DFT results

a-InGaO (In:Ga = 1:5), Ga atom (neighbours O at 1.90, 1.92, 1.94, 1.95 and 2.02 Å; H at 2.07 Å; nearest metal Ga at 2.90 Å; 2.07 Å from the defect) at interstitial H (charge 0; as H on metal; nearest metals Ga at 2.1 Å, Ga at 2.1 Å, Ga at 2.6 Å, Ga at 3.0 Å and Ga at 3.1 Å)
functional: HSE06 on r2SCAN geometries
remark: a learned potential made the glass; this method's Ga and In couplings were 30 to 70% too small in two measured radicals; the isotropic part lacks core polarization; this form is never the stable one in HSE06
isotropic ⁶⁹Ga hyperfine coupling: -121 MHz
principal ⁶⁹Ga hyperfine value (smallest in size): -105 MHz
principal ⁶⁹Ga hyperfine value (middle in size): -128 MHz
principal ⁶⁹Ga hyperfine value (largest in size): -130 MHz

*H2O → *OH + *H over Ir(211)
functional: RPBE//rev-vdW-DF2
activation barrier from the adsorbed reactant: 0.64 eV
energy of the transition state relative to the gas-phase reactant: 0.36 eV